Calculated properties

| formula | symmetry | case | functional | remark | top optical phonon [cm-1] |
|---|---|---|---|---|---|
| rhombohedral CdAl<sub>4</sub>As<sub>4</sub>S | R3m | +1% biaxial strain in the (10-10) plane, other dimensions held | r2SCAN meta-GGA | without LO-TO splitting | 445 |